AgAu (space group Pmma), 1/1 SL
functional: HISS
shear modulus (Hill average): 34.83 GPa
Young's modulus (Hill average): 94.99 GPa
Poisson's ratio (Hill average): 0.364
longitudinal speed of sound in a polycrystal: 3.359 km/s
transverse speed of sound in a polycrystal: 1.555 km/s
elastic Debye temperature: 200.6 K